Calculated properties

| Formula | Symmetry | Functional | Result |
|---|---|---|---|
| Gd1 O2 Y1 | P6₃/mmc | r2SCAN | per-atom electron population of the occupied O(2p) states 4.9; E_F-referenced center of mass of the occupied O 2p partial DOS -5.18 eV |
| Ce1 Fr3 O8 P2 | P3̄m1 | HSE06 | largest unsigned sphere-projected magnetic moment among cerium sites 0.94 μ_B |